With optB88-vdW on rev-vdW-DF2 geometries, we obtain for an ordered monolayer of the phosphonic acid C12H24F3O3P (R-PO(OH)2 → RPO3H* + ½ H2, R = 12,12,12-trifluorododecyl) on unmodified silver (111) (3.47 molecules per nm², 1 per cell) (remark: not checked against measurements) a ΔE_rxn per molecule (vs uncoated surface + gas, negative if favourable) of -2.59 eV.